We ran ωB97X-D3(BJ) on gaseous InCl2(NH2)⁺ (doublet, cation of: amidodichloroindium) and found that its E_ZPE is 0.706 eV, its ω_min (harmonic) is 87 cm^-1 and its ω_max (harmonic) is 3538 cm^-1.
We ran detailed balance with unit sticking on rev-vdW-DF2 on CH3F adsorbed on the Ir (211) facet (remark: this method missed its lab check on binding energies) and found that its common logarithm of the desorption rate coefficient k_des in s⁻¹ at 200 °C is 11.5, its common logarithm of the desorption rate coefficient k_des in s⁻¹ at 300 °C is 11.9 and its common logarithm of the desorption rate coefficient k_des in s⁻¹ at 400 °C is 12.2.
When the reaction MoOF5* + H2 → MoHF5(OH)* on amorphous HfO2 (6.7 OH/nm²) after dissociative adsorption of MoF6 to MoF5* and F* (one surface O transferred to Mo in the relaxed product) (1.19 nm² cell) is calculated with r²SCAN+rVV10 (remark: one patch of a glass that a learned potential made; the precursor's own reaction is doubtful), the d_TS(H–O) of the bond formed in the reaction is 1.24 Å, the d_TS(Mo–H) of the bond formed in the reaction is 1.84 Å, the H-H distance at the transition state, for a bond that the reaction breaks is 1.02 Å and the lower limit of the transition-state imaginary frequency is 1461 cm^-1.
When yttrium-doped Al0.67Sc0.33N, hexagonal BN-like polymorph with planarity enforced, 12.5% cation-site doping (stress-free, one quasi-random Al26Sc16Y6N48 cell) is calculated with r²SCAN+rVV10, the mean q_B(Al) is 2.50 e, the mean q_B(Sc) is 1.88 e, the mean q_B(Y) is 1.95 e and the mean q_B(N) is -2.22 e.
When a Ga atom (with a share of the trapped electrons; neighbours O at 1.86, 1.87 and 1.88 Å; nearest metal Zn at 2.54 Å; 1.76 Å from the defect) at an O vacancy (charge 0; the missing O was bonded to 2 Ga and 1 Zn; nearest metals Zn at 1.6 Å, Ga at 1.8 Å, Ga at 1.8 Å, Zn at 3.2 Å and In at 3.4 Å) in amorphous InGaZnO4 quenched at 270 K/ps is calculated with r2SCAN meta-GGA (remark: such values missed their lab check; a learned potential made the glass), the ⁷¹Ga quadrupole coupling constant (C_Q) is -15.5 MHz and the EFG asymmetry parameter η is 0.61.
We ran r2SCAN meta-GGA on an O atom (bonded to 1 In, 1 Ga and 1 Zn; 3.91 Å from the defect) at interstitial H (charge -1; as a hydroxyl; nearest metals Zn at 2.5 Å, Zn at 2.5 Å, Zn at 2.6 Å, In at 2.7 Å and In at 2.7 Å) in amorphous 2:1:3 indium-gallium-zinc oxide (remark: such values missed their lab check; a learned potential made the glass; metals trap two of the electrons, and in HSE06 such forms are almost never as stable as charge +1; includes a lasting rearrangement of the glass) and found that its ¹⁷O C_Q is 4.91 MHz and its EFG asymmetry parameter η is 0.49.
When wurtzite ZnO with Mg on 50% of the cation sites ((0001) film at 0% biaxial strain, one quasi-random Zn24Mg24O48 cell, uniform polarization reversal through the layered hexagonal structure) is calculated with GGA-PBEsol, the switched charge density along c divided by two (P_s) is 80.6 μC/cm2.
We ran r²SCAN with semicore states on an In atom (bonded to 6 O at 2.10 to 2.63 Å) in amorphous ternary oxide containing indium and zinc in a mole ratio of 1 to 3 (defect-free, quenched sample 3) (remark: such values missed their lab check, which had only other elements; a learned potential made the glass) and found that its ¹¹⁵In C_Q is 256 MHz.
When an O atom (bonded to 2 Ga and 1 Zn; 3.46 Å from the defect) at an O vacancy (charge 0; the missing O was bonded to 3 Ga; nearest metals Ga at 1.4 Å, Ga at 1.6 Å, Ga at 2.3 Å, Zn at 3.2 Å and Ga at 3.3 Å) in amorphous ternary oxide containing gallium and zinc in a mole ratio of 2 to 1 is calculated with r2SCAN meta-GGA (remark: such values missed their lab check; a learned potential made the glass), the ¹⁷O C_Q is 4.07 MHz and the EFG asymmetry parameter η is 0.85.
We ran harmonic transition-state theory on r²SCAN+rVV10//rev-vdW-DF2 on the reaction RhCl(CO)* → RhCl* + CO* on Rh(111) precovered with 6.0 N per nm² (1.01 nm² cell) (remark: the same calculation in rev-vdW-DF2 missed its lab check on clean surfaces' barriers; the layer has a lower arrangement that the search missed; the barrier may be too high, as the path starts above the reactants' lowest state; the layer rearranges into a higher form than its reference, and a lower one may exist; the slab's lower magnetic state isn't used) and found that its lg(k_fwd/s⁻¹) at 200 °C is 5.5, its lg(k_fwd/s⁻¹) at 300 °C is 6.6, its lg(k_fwd/s⁻¹) at 400 °C is 7.5 and its log10 of the reverse rate constant in s⁻¹ at 300 °C, per site at unit coverages is 5.6.
We ran transition-state theory on optB88-vdW//r²SCAN+rVV10 on Mo(CO)6 adsorbed on a full inhibitor layer of butylamine (bound by BuNH2 + OH* → C4H10N* + H2O; 3.6 per nm²) on amorphous Al2O3 film surface with an areal OH density of 7.2/nm² (1.11 nm² cell, gas at 10 Pa) (remark: not checked against measurements; one patch of a glass that a learned potential made; the slab has a lower form; with estimated vibrations) and found that its log10 of the equilibrium site occupancy (fraction of sites) by the intact molecule at 250 °C, neglecting reactions is -7.0.
When bis(cyclopentadienyl)dihydridomolybdenum adsorbed on a full inhibitor layer of butanethiol (bound by BuSH → C4H9* + S* + ½ H2; 2.7 per nm²), less one molecule per cell, on clean W(110) surface (1.48 nm² cell, gas at 10 Pa) is calculated with transition-state theory on optB88-vdW//r²SCAN+rVV10 (remark: not checked against measurements; with estimated vibrations), the log10 of the equilibrium site occupancy (fraction of sites) by the intact molecule at 250 °C, neglecting reactions is 0.0.
We ran HISS on interstitial H in amorphous In-Ga oxide (In:Ga = 3:1) (mean over sites, Fermi level at the conduction band minimum, against ½H2) (remark: a learned potential made the glass; not checked against measurements; some of its traps are shallow in r2SCAN, and may ionise in a larger cell) and found that its energy required to form the defect in charge state -1 is 0.66 eV and its E_f (q = -1, hydride only at q = -1) is 1.15 eV.
We ran PBEsol + Landauer transport on an asymmetric 47-degree grain boundary with boundary planes (1 -1 0) and (-1 -5 2) in theta-phase CuAl2 (remark: the same calculation in r2SCAN missed its lab check on pure metals' clean boundaries) and found that its ASR (area-specific resistance) is 1.06 fΩ m², its mean reflection coefficient for electrons arriving from the (1 -1 0) grain is 48.5 %, its mean reflection coefficient for electrons arriving from the (-1 -5 2) grain is 51.8 % and its area-normalized Landauer conductance is 0.4722 ×10¹⁵ S/m².
We ran r²SCAN on HSE06 geometries on a Co dopant on a Ga site in monoclinic Ga2O3 (charge +1, spin 1/2, on the Ga site with 6 O at a mean 2.00 Å, about Cs symmetry, nucleus: Ga with 4 O at 1.83 to 1.91 Å, 3.4 Å from the atom with the most spin, mean of 2 alike) (remark: the isotropic part lacks core polarization; in a test radical the isotropic part was over 25% off the all-electron value) and found that its A_iso(⁶⁹Ga) is 3.53 MHz and its ⁶⁹Ga anisotropic hyperfine parameter b (A∥ = a + 2b) is 0.63 MHz.
We ran RPBE//rev-vdW-DF2 on H* on Mo(110) with 5.3 pre-adsorbed Br* per nm² (1.12 nm² cell) (remark: the same calculation in rev-vdW-DF2 missed its lab check on clean surfaces) and found that its E_form (ref. H2(g)) is -0.44 eV and its change in adsorption energy relative to the clean surface (positive = weaker binding) is 0.14 eV.